First-principles data

1. InAu5 [P4/mmm], indium-site mercury (Hg_In), 1 out of 4: DFT-r2SCAN substitution energy 0.71 eV
2. Sn3Ge5Se5Te3 [Cm], selenium-site arsenic (As_Se) (site 1 of 4), 1 out of 10: vdW-DF-C09 (remark: doubtful: it includes the strain energy of another functional's geometry) substitution energy 1.43 eV